When BaMg2Cd4 (I4/mmm) is calculated with r²SCAN+rVV10, for the best-conducting or the mean polarisation, the lowest plasmon resonance energy (max-conductivity or avg. polarization) is 8.72 eV.
When Th3N4 (R-3m) is calculated with r²SCAN+rVV10 (remark: without LO-TO splitting), the highest phonon wavenumber at q = 0 (without LO–TO splitting) is 545 cm^-1.
When YCrS3 (Pnma) is calculated with r²SCAN, averaged at 300 K, the average hole effective mass is 0.55 m_0.
When HfFeC2 (Amm2) is calculated with r²SCAN, the bulk modulus K is 238 GPa.
When α-GaGeTe is calculated with r²SCAN+D4, the formation energy per atom is -0.3 eV per atom.
We ran r²SCAN with independent particles and HSE06's gap, at 266 nm on Li3La7(BO3)8 (P1) (gap: HSE06, wavelength: 266, thickness: 500) and found that its index of refraction at λ = 266 nm (if hν is below the direct bandgap) is 1.92 and its birefringence at 266 nm (if below the direct band gap) is 0.082.
We ran DD-r²SCANH with spin-orbit coupling on RbSn2F5 (Imm2) and found that its smallest vertical gap relative to the band gap Eg, both from DD-r2SCANH is 0.00 eV.
We ran GGA-PBEsol on Sc2HgH2 (I4/mmm) and found that its mass density is 7.26 g/cm³ and its density of states at the Fermi level is 0.30 per eV per atom.